Cu2CdGeTe4 (I-42m), -0.8% uniaxial strain along [001]; AM05; energy difference ΔE with respect to the unstrained lattice: 0.222 meV atom⁻¹; applied uniaxial stress (σ > 0 for tension): -0.291 GPa
ordered ZnSn0.5Ge0.5P2 (I-4, tetragonal), +1.2% shear strain between [100] and [001]; PET-OMat-S+D3(BJ) (machine-learned potential); energy difference ΔE with respect to the unstrained lattice: 0.604 meV atom⁻¹; shear stress τ: 0.743 GPa
copper silver chloride (Cu3AgCl4) (I-42m, tetragonal), +1.6% biaxial strain in the (001) plane, other dimensions held; GGA-PBEsol; energy difference ΔE with respect to the unstrained lattice: 3.563 meV atom⁻¹; average in-plane normal stress (+ tensile, − compressive): 1.717 GPa
As4OS3 (P1, triclinic), +1.5% biaxial strain in the (001) plane; DFT-LDA; energy difference ΔE with respect to the unstrained lattice: 2.462 meV atom⁻¹; average in-plane normal stress (+ tensile, − compressive): 1.260 GPa
InGa3AlSb5 (R3m), +2% biaxial strain in the (0001) plane; GAM; energy difference ΔE with respect to the unstrained lattice: 6.497 meV atom⁻¹; average in-plane normal stress (+ tensile, − compressive): 1.620 GPa
Al2As5BGaIn (Cm, monoclinic), +2% biaxial strain in the (001) plane; MACE-MPA-0 (machine-learned potential); energy difference ΔE with respect to the unstrained lattice: 5.300 meV atom⁻¹; average in-plane normal stress (+ tensile, − compressive): 1.842 GPa
strontium platinum oxide (SrPtO3) (Imma, orthorhombic), -2% biaxial strain in the (100) plane; r2SCAN meta-GGA; energy difference ΔE with respect to the unstrained lattice: 10.65 meV atom⁻¹; average in-plane normal stress (+ tensile, − compressive): -6.970 GPa
zirconium oxide (ZrO2) (P42/nmc, tetragonal), -1% biaxial strain in the (100) plane; PET-MAD-S 1.6 (machine-learned potential); energy difference ΔE with respect to the unstrained lattice: 2.124 meV atom⁻¹; average in-plane normal stress (+ tensile, − compressive): -3.078 GPa
ordered Mg0.75Zn0.25O (P-6m2, hexagonal), -0.75% biaxial strain in the (0001) plane; GGA-PBEsol; energy difference ΔE with respect to the unstrained lattice: 1.211 meV atom⁻¹; average in-plane normal stress (+ tensile, − compressive): -1.962 GPa
theta-Al2O3 (C2/m, monoclinic), +2% biaxial strain in the (001) plane; r2SCAN meta-GGA; energy difference ΔE with respect to the unstrained lattice: 9.970 meV atom⁻¹; average in-plane normal stress (+ tensile, − compressive): 8.413 GPa
rhombohedral Al4C3 (R-3m, rhombohedral), -0.5% uniaxial strain along [1-100]; PET-OMat-S (machine-learned potential); energy difference ΔE with respect to the unstrained lattice: 0.256 meV atom⁻¹; applied uniaxial stress (σ > 0 for tension): -1.381 GPa
ordered GeS0.5Se1.5 (Cm, monoclinic), -2.4% biaxial strain in the (001) plane; PBEsol+D3(BJ); energy difference ΔE with respect to the unstrained lattice: 8.304 meV atom⁻¹; average in-plane normal stress (+ tensile, − compressive): -2.077 GPa
TiSi4C5 (I-4), +3.6% biaxial strain in the (001) plane; PET-MAD-S 1.6 (machine-learned potential); energy difference ΔE with respect to the unstrained lattice: 27.05 meV atom⁻¹; average in-plane normal stress (+ tensile, − compressive): 10.77 GPa
Zn6S2TeSe3 (P1), +1.5% uniaxial strain along [001]; MACE-MPA-0 (machine-learned potential); energy difference ΔE with respect to the unstrained lattice: 1.167 meV atom⁻¹; applied uniaxial stress (σ > 0 for tension): 1.075 GPa
paraelectric Al2BaO4, +5.4% shear strain between [1-100] and [0001]; r2SCAN+D3(BJ)-ATM; energy difference ΔE with respect to the unstrained lattice: 4.593 meV atom⁻¹; shear stress τ: 1.905 GPa
MoPt2-type Ni2V, -0.8% biaxial strain in the (010) plane; MEAM (force field) (remark: doubtful: it relaxed to a cell whose proportions differ from the given one's by over 8%); energy difference ΔE with respect to the unstrained lattice: 2.538 meV atom⁻¹; average in-plane normal stress (+ tensile, − compressive): -4.251 GPa